Calculated properties

| Crystal | Space group | System | Functional | Remark | Result |
|---|---|---|---|---|---|
| C6 La1 | Pm3̄m, #221 | lattice parameters set to LaB₆ values | r²SCAN | doubtful | density of states within about 0.2 eV of the Fermi level 0.363 states/eV per atom |
| gold dioxide | I4₁/amd, #141 | - | GGA-PBEsol | - | density of states within about 0.2 eV of the Fermi level 0.382 states/eV per atom; energy relative to the Fd-3m structure -26.20 meV/atom |
| NiAs-type titanium monosulphide | - | uniaxial strain ∥ [0001]: +1%, transverse dimensions constant | DFT-LDA | - | density of states within about 0.2 eV of the Fermi level 0.557 states/eV per atom; mean Fermi velocity 2.798 10⁵ m/s; energy relative to the unstrained cell 1.419 meV/atom; uniaxial stress, positive in tension 3.399 GPa |
| Cu1 Si2 Zn1 | Pmn2₁, #31 | - | GGA-PBE | - | density of states within about 0.2 eV of the Fermi level 0.368 states/eV per atom |
| Al1 Mo3 Nb3 Pt1 | R3, #146 | uniaxially strained by +1% along [0001] | RPBE+SOC | - | density of states within about 0.2 eV of the Fermi level 1.210 states/eV per atom |
| titanium disulphide | P3̄m1, #164 | uniaxially strained by +0.75% along [112̄0] | GFN1-xTB (tight binding) | doubtful: it relaxed to a cell whose proportions differ from the given one's by over 8% | density of states within about 0.2 eV of the Fermi level 0.361 states/eV per atom; mean Fermi velocity 0.992 10⁵ m/s; energy relative to the unstrained cell 0.439 meV/atom; uniaxial stress, positive in tension 0.696 GPa |
| Ag5NiSn2 | Pm | -0.5% biaxial strain in the (100) plane | GGA-PBE | - | density of states within about 0.2 eV of the Fermi level 0.401 states/eV per atom |
| Cu3Se2 | P-421m | - | GGA-PBEsol | - | density of states within about 0.2 eV of the Fermi level 0.802 states/eV per atom |
| RhPt2 | Immm | - | GGA-PBE | - | density of states within about 0.2 eV of the Fermi level 1.987 states/eV per atom; mean Fermi velocity 3.429 10⁵ m/s |
| Re1 S3 Se1 Ti1 | P3m1, #156 | - | DFT-LDA | - | density of states within about 0.2 eV of the Fermi level 0.631 states/eV per atom |
| CrVS4 | P2/m | -2% biaxial strain in the (001) plane | PBE+D3(BJ) | - | density of states within about 0.2 eV of the Fermi level 0.553 states/eV per atom; spin polarisation near the Fermi level -2.45 %; largest spin moment on one atom 1.755 μB; energy relative to the unstrained cell 6.575 meV/atom; mean in-plane stress, positive in tension -3.249 GPa |
| Ca1 In1 | Pm3̄m, #221 | - | PBE+SOC | - | density of states within about 0.2 eV of the Fermi level 0.492 states/eV per atom; mean Fermi velocity 8.629 10⁵ m/s |